{"formula": "TiIr2Ga", "sg": "Fm-3m, #225", "case": "on the lattice of MnIr2Ga", "xc": "HSE12", "density of electronic states g(E) within roughly 0.2 eV on either side of the Fermi level [states/eV per atom]": 0.711, "average Fermi velocity [10⁵ m/s]": 2.952}
{"formula": "Pb2ZnI6", "sg": "P-31m", "xc": "rVV10", "compression modulus [GPa]": 17}
{"formula": "K2NaP", "sg": "F-43m, #216", "xc": "DFT-PBEsol", "remark": "doubtful", "ε(0)": 18}
{"formula": "wolframite-type MgWO4", "case": "+1.6% biaxial strain in the (001) plane, other dimensions held", "xc": "PET-OMAD-S (machine-learned potential)", "strain-induced change in total energy [meV per atom]": 5.168, "average of the two in-plane principal stresses (tension taken as positive) [GPa]": 4.500}
{"formula": "Nb3Ru", "sg": "Fm-3m, #225", "case": "at 15 GPa", "xc": "hybrid DFT (HSE06)", "lowest Γ-point phonon frequency excluding acoustic modes (imaginary reported as negative) [cm^-1]": 224.2}
{"formula": "PtPbPO6", "sg": "P312", "case": "on the lattice of PtPbAsO6", "xc": "MACE-MPA-0 (machine-learned potential)", "remark": "without LO-TO splitting", "ω_max(Γ) [cm^-1]": 648}
{"formula": "Al3Ga2PAs4", "sg": "Imm2, #44", "case": "at 1 GPa", "xc": "PET-OMAD-S (machine-learned potential)", "cell volume per atom [Å³/atom]": 22}
{"formula": "Mg4CdO5", "sg": "C2/m, #12", "xc": "DFT-PBEsol", "ε(0)": 13}